| formula | space group | theory | lowest optical phonon at the zone centre (negative if imaginary) [cm⁻¹] |
|---|---|---|---|
| MoCS | Cmc21, #36 | PET-OMat-S (machine-learned potential) | 203.5 |
| BaIr4In6 | I-42m | PBEsol | 41.87 |
| Sc6Sb5Te | C2/m, #12 | PBEsol | 66.23 |
| HfZrSSe3 | Cm, #8 | rVV10 | 55.17 |
| P2WO8 | P-3m1 | rVV10 | 45.86 |
| SrAg2In5 | Immm, #71 | PET-MAD-S 1.6 (machine-learned potential) | 39.35 |
| Y2ZrCo2 | Immm, #71 | PET-OMat-S (machine-learned potential) | 105.5 |
| Mo5Ag | C2/m, #12 | PBEsol | 105.3 |
| Hf2Fe3Sn | P63/mmc, #194 | PBEsol | 59.56 |
| CaNi4Si6 | I-42m, #121 | PBEsol | 82.71 |
| YNbO4 | P2/c, #13 | MACE-MPA-0 (machine-learned potential) | 128.5 |
| Nb2WCrC2 | P4mm, #99 | PBEsol | 123.4 |